| crystal | space group | functional | result |
|---|---|---|---|
| LaPtY2 | Cmcm | r2SCAN | closest Y–Pt contact distance 2.89 Å; closest La–Pt contact distance 3.03 Å |
| Al4La2Pd3Zn | P-4m2 | r2SCAN | closest Pd–Al contact distance 2.51 Å; closest Zn–Al contact distance 2.57 Å; closest La–Al contact distance 3.33 Å |